DFT results

NiMoN2 (P63/mmc) by r2SCAN => bulk elastic modulus 285 GPa
LaPt3Be2 (P6/mmm) by PBEsol => bulk elastic modulus 170 GPa
Hf7Al2C5 (R-3m) by r2SCAN => bulk elastic modulus 171 GPa
palladium dioxide (Pnnm) by r2SCAN+rVV10 => bulk elastic modulus 103 GPa